Simulation summary

Within PET-MAD-S 1.6 (machine-learned potential), Mg2AlSn (I4/mmm) is found to have a shear modulus (VRH average) of 24.79 GPa, a Hill Young's modulus E_H of 64.20 GPa, an elastic constant C11 of 84.97 GPa, an elastic constant C12 of 40.87 GPa, an elastic constant C13 of 28.69 GPa and an elastic constant C33 of 102.8 GPa.